1. a 6-atom Pt cluster on bare NiAl(110), lowest heaped or upright form: r2SCAN+rVV10 min. d(Pt–Pt), intracluster 2.66 Å, shortest bond length to surface Al 2.35 Å, cluster charge by Bader (QTAIM) partitioning -5.24 e, m$_s$ of the cluster (Hirshfeld, net) 0.0 Bohr magnetons, adhesion energy relative to the free cluster frozen in its supported geometry (positive = bound) 16.89 eV